DFT results

* Ru3Co2Ni2 in Cm, (010) surface, 6.4 Å film: GGA-PBEsol average DOS within approximately ±0.2 eV of the Fermi level 1.562 states/eV per atom, degree of spin polarisation around E_F -11.69 %, largest single-site spin moment (m_max) 1.619 μB